r2SCAN on r2SCAN+rVV10 geometries gives a C atom (in C7H9Mn; bonded to H, 2 C and Mn; one of 4 alike) of the adsorbed product of the step O-H* + Mn(EtCp)2 → O-Mn(EtCp)* + EtCpH on α-cristobalite SiO2(101) surface with 4.9 single silanol groups per nm² (adsorbed at a surface density of 0.61 × 10¹⁴ per cm²) (remark: the product may have lower forms) a ground-state QTAIM charge of C of -0.20 e, a Bader charge on core-ionised C, counting the hole's positive charge of -1.27 e, an increase in the adsorbate's Bader electron population with the core hole (an overestimate of the charge transfer) of 0.12 and a highest minus lowest initial-state C 1s core-level shift (CLS) among like atoms of 0.20 eV.

r2SCAN on r2SCAN+rVV10 geometries gives a C atom (bonded to 3 H and C) of intact adsorbed BuNH2 on bare W(110) (coverage 0.88 per nm²) (remark: the hole is probably overscreened in this small cell) a Bader charge on core-ionised C, counting the hole's positive charge of -1.12 e and an increase in the adsorbate's Bader electron population with the core hole (an overestimate of the charge transfer) of 0.32.

r2SCAN on r2SCAN+rVV10 geometries gives a C atom (bonded to H and 2 C) of intact adsorbed acetylacetone (enol) on bare zinc-blende ZnS(110) (coverage 0.82 per nm²) a ground-state QTAIM charge of C of -0.05 e.

r2SCAN on r2SCAN+rVV10 geometries predicts that a C atom (bonded to 2 O, and to N of the surface) of intact adsorbed CO2 on pristine GaN(10-10) (adsorbed at a surface density of 1.01 × 10¹⁴ per cm²) has a ground-state QTAIM charge of C of 2.04 e.

r²SCAN predicts that a B–Al defect pair (B_Si–Al_Si) in 4H-silicon carbide (4H stacking, defect charge 0, Si site with 4×C at 1.88 to 1.89 Å plus Si site with 4×C at 1.89 to 1.90 Å) has a q_Bader(C) for one atom 0.9 Å from the defect center of -2.56 e, a q_Bader(C) for one atom 2.3 Å from the defect center of -2.10 e, a ⟨q_Bader⟩ over 2 Si atoms at 2.5 Å from the defect centre of 2.72 e, a ⟨q_Bader⟩ over 2 C atoms at 2.6 Å from the defect centre of -2.76 e, a ⟨q_Bader⟩ over 2 C atoms at 2.8 Å from the defect centre of -2.58 e and a ⟨q_Bader⟩ over 2 Si atoms at 2.8 Å from the defect centre of 2.74 e.

r2SCAN on r2SCAN+rVV10 geometries gives a C atom (bonded to 3 C) of intact adsorbed Pt(MeCp)Me3 on pristine Ru(0001) (adsorbed at a surface density of 0.99 × 10¹⁴ per cm²) (remark: partly dissociated, with a bond stretched by over 18%; at best metastable, as a reacted form is lower) a ground-state QTAIM charge of C of -0.06 e, a Bader charge on core-ionised C, counting the hole's positive charge of -1.21 e and an increase in the adsorbate's Bader electron population with the core hole (an overestimate of the charge transfer) of 0.75.

r2SCAN on r2SCAN+rVV10 geometries gives a C atom (bonded to 2 H, C and Zn; one of 2 alike) of intact adsorbed ZnEt2 on hydroxyl-terminated MgO(111) with 13.1 bridging OH groups per square nanometer (adsorbed at a surface density of 1.09 × 10¹⁴ per cm²) a ground-state QTAIM charge of C of -0.30 e, a Bader charge on core-ionised C, counting the hole's positive charge of -1.12 e, an increase in the adsorbate's Bader electron population with the core hole (an overestimate of the charge transfer) of 0.11 and a highest minus lowest initial-state C 1s core-level shift (CLS) among like atoms of 0.10 eV.

r2SCAN on r2SCAN+rVV10 geometries predicts that a C atom (bonded to 2 H, C and Zn, and to Hf of the surface) of intact adsorbed ZnEt2 on pristine (001) facet of m-HfO2 (adsorbed at a surface density of 0.95 × 10¹⁴ per cm²) (remark: the surface is metastable, as it has a lower form) has a ground-state QTAIM charge of C of -0.51 e, a Bader charge on core-ionised C, counting the hole's positive charge of -1.25 e and an increase in the adsorbate's Bader electron population with the core hole (an overestimate of the charge transfer) of 0.25.

r2SCAN on r2SCAN+rVV10 geometries predicts that a C atom (bonded to 3 F, and to Si of the surface) of intact adsorbed CF3 on clean NiSi(010) surface (indexed in Pnma with b as the shortest axis) (adsorbed at a surface density of 0.89 × 10¹⁴ per cm²) (remark: the thin slab distorts; the surface is metastable, as it has a lower form; at best metastable, as a reacted form is lower) has a ground-state QTAIM charge of C of 1.26 e, a Bader charge on core-ionised C, counting the hole's positive charge of 0.68 e and an increase in the adsorbate's Bader electron population with the core hole (an overestimate of the charge transfer) of 0.40.

r2SCAN on r2SCAN+rVV10 geometries gives a C atom (bonded to 3 H and Al) of intact adsorbed AlMeCl2 on pristine Mo(110) (adsorbed at a surface density of 0.89 × 10¹⁴ per cm²) (remark: at best metastable, as a reacted form is lower; a charge-transfer final state, so the main line may lie higher) a Bader charge on core-ionised C, counting the hole's positive charge of -1.36 e and an increase in the adsorbate's Bader electron population with the core hole (an overestimate of the charge transfer) of 0.73.

r2SCAN on r2SCAN+rVV10 geometries gives a C atom (in C4H10Al; bonded to 3 H and C; 2.5 Å above the adsorbate-free surface's top heavy atom) of reacted AlEt3 (split into C4H10Al (on Ga and O) and C2H5 (on Ga)) on bare β-Ga2O3(010) (coverage 0.73 per nm²) (remark: the surface is metastable, as it has a lower form; other products may be lower) a ground-state QTAIM charge of C of 0.05 e, a Bader charge on core-ionised C, counting the hole's positive charge of -1.08 e and an increase in the adsorbate's Bader electron population with the core hole (an overestimate of the charge transfer) of 0.11.

r2SCAN on r2SCAN+rVV10 geometries gives a C atom (bonded to H, 2 C and O) of intact adsorbed AlMe2(OiPr) on F-covered Si(100)-p(2×1) with all dimers doubly occupied (one F per dimer Si) (adsorbed at a surface density of 0.85 × 10¹⁴ per cm²) (remark: at best metastable, as a reacted form is lower) a ground-state QTAIM charge of C of 0.35 e.

r2SCAN on r2SCAN+rVV10 geometries gives a C atom (bonded to H and 2 C; C-C 1.36 to 1.45 Å; 3.1 Å above the adsorbate-free surface's top heavy atom) of adsorbed MgCp2 (with a ligand detached from its metal) on pristine (0001) facet of β-phase Si3N4 (adsorbed at a surface density of 0.67 × 10¹⁴ per cm²) (remark: the surface is metastable, as it has a lower form; partly dissociated, with a bond stretched by over 18%; at best metastable, as a reacted form is lower) a ground-state QTAIM charge of C of -0.21 e.

r²SCAN predicts that a C interstitial in hexagonal titanium diboride (TiB2) in #191 (a further low-energy site, C surrounded by 2 B and 3 Ti, offset 1.61 Å from the closest undisplaced B position) has a q_Bader(C) of -1.88 e and a C Bader volume of 8.9 Å3.

r2SCAN on r2SCAN+rVV10 geometries gives a C atom (bonded to 3 H and C; C-C 1.53 Å; one of 3 alike) of intact adsorbed SiH3(NiPr2) on bare AlN(10-10) (coverage 1.08 per nm²) (remark: at best metastable, as a reacted form is lower) a ground-state QTAIM charge of C of -0.05 e, a Bader charge on core-ionised C, counting the hole's positive charge of -1.11 e, an increase in the adsorbate's Bader electron population with the core hole (an overestimate of the charge transfer) of 0.15 and a highest minus lowest initial-state C 1s core-level shift (CLS) among like atoms of 0.30 eV.

r2SCAN on r2SCAN+rVV10 geometries gives a C atom (in C2H6ClSi; bonded to 3 H and Si; one of 2 alike) of reacted SiMe2Cl2 (split into C2H6ClSi (on Ti) and Cl (on Ti)) on bare TiN(100) (coverage 0.86 per nm²) (remark: other products may be lower) a ground-state QTAIM charge of C of -0.70 e and a highest minus lowest initial-state C 1s core-level shift (CLS) among like atoms of 0.06 eV.